{"formula": "triclinic Mg2Si2P2SbAs", "sg": "P1", "xc": "GGA-PBEsol", "effective mass of electrons [mₑ]": 0.29}
{"formula": "Cs4Na4Po3Te", "sg": "I4mm", "xc": "GGA-PBEsol", "effective mass of electrons [mₑ]": 0.18}
{"formula": "MgZnHg2O4", "sg": "P-1", "xc": "AM05", "effective mass of electrons [mₑ]": 0.46}
{"formula": "triclinic PtBaS6", "sg": "P-1", "xc": "MS0", "remark": "doubtful", "effective mass of electrons [mₑ]": 0.86}
{"formula": "ZrSeS4", "sg": "P2/m", "xc": "r2SCAN+D3(BJ)", "effective mass of electrons [mₑ]": 0.23}
{"formula": "orthorhombic Zn3SeTe2", "sg": "Pmm2", "xc": "r²SCAN", "effective mass of electrons [mₑ]": 0.12}
{"formula": "GaSBr", "sg": "C2/m", "xc": "r2SCAN+rVV10", "remark": "doubtful", "effective mass of electrons [mₑ]": 0.48}
{"formula": "Ba2Cu2O3", "sg": "C2/m", "xc": "r2SCAN+D4", "effective mass of electrons [mₑ]": 0.93}
{"formula": "triclinic SbPO2F6", "sg": "P-1", "xc": "rVV10", "effective mass of electrons [mₑ]": 0.98}
{"formula": "monoclinic Sc2B2O4SeS", "sg": "Cm", "xc": "r2SCAN+D3(BJ)", "effective mass of electrons [mₑ]": 1.55}
{"formula": "Cd2BiSbO6", "sg": "R-3", "xc": "r2SCAN+D3(BJ)", "effective mass of electrons [mₑ]": 0.36}
{"formula": "cubic ZrAg3NaTe4", "sg": "P-43m", "xc": "r²SCAN", "effective mass of electrons [mₑ]": 1.16}
{"formula": "monoclinic ZnCaBaCs2Se4", "sg": "Cm", "xc": "AM05", "effective mass of electrons [mₑ]": 0.30}
{"formula": "ScLuO3", "sg": "P-6m2", "xc": "r2SCAN+D3(BJ)", "effective mass of electrons [mₑ]": 0.47}
{"formula": "orthorhombic AgCs2Sb", "sg": "Cmcm", "xc": "GAM", "effective mass of electrons [mₑ]": 0.20}
{"formula": "monoclinic CaTa2O6 (calcium metatantalate)", "sg": "C2/m", "xc": "TASK", "effective mass of electrons [mₑ]": 1.20}
{"formula": "rhombohedral NbLi3Se3Te", "sg": "R3m", "xc": "r²SCAN", "effective mass of electrons [mₑ]": 1.62}
{"formula": "BaAl2S2Se2", "sg": "Cccm", "xc": "DFT-LDA", "remark": "doubtful", "effective mass of electrons [mₑ]": 0.67}
{"formula": "triclinic Hg4Mg2Se3S3", "sg": "P1", "xc": "GGA-PBEsol", "effective mass of electrons [mₑ]": 0.06}
{"formula": "MgAlInSe4", "sg": "Imma", "xc": "GGA-PBEsol", "effective mass of electrons [mₑ]": 0.34}
{"formula": "CsRb3Ca4As2Sb2", "sg": "I4mm", "xc": "DFT-LDA", "effective mass of electrons [mₑ]": 0.24}
{"formula": "YScV2O8", "sg": "I-4", "xc": "GGA-PBEsol", "effective mass of electrons [mₑ]": 2.08}
{"formula": "tetragonal MgRbAs", "sg": "P4/nmm", "xc": "BLYP", "effective mass of electrons [mₑ]": 0.12}
{"formula": "Ge3SnTe4", "sg": "R-3m", "xc": "BEEF-vdW", "remark": "doubtful: the gap is so narrow that the bands may be inverted", "effective mass of electrons [mₑ]": 0.05}
{"formula": "Mg4SnSiO8", "sg": "P3m1", "xc": "TASK", "effective mass of electrons [mₑ]": 0.59}
{"formula": "BaAu2SiS3Se", "sg": "P1", "xc": "TASK", "effective mass of electrons [mₑ]": 0.35}
{"formula": "monoclinic ZrSrAs2O8", "sg": "C2/m", "xc": "HSE", "effective mass of electrons [mₑ]": 0.93}
{"formula": "orthorhombic Ga3In2BAs6", "sg": "Pmm2", "xc": "HSE", "effective mass of electrons [mₑ]": 0.07}
{"formula": "rhombohedral ZnCd3SeTe3", "sg": "R3m", "xc": "r²SCAN", "effective mass of electrons [mₑ]": 0.10}
{"formula": "trigonal Pb2BaS3", "sg": "P-3m1", "xc": "vdW-DF-cx", "effective mass of electrons [mₑ]": 0.24}
{"formula": "Li2IBr", "sg": "I-42d", "xc": "DFT-LDA", "effective mass of electrons [mₑ]": 0.36}
{"formula": "MgGeN2O8", "sg": "C2/m", "xc": "WC", "effective mass of electrons [mₑ]": 0.48}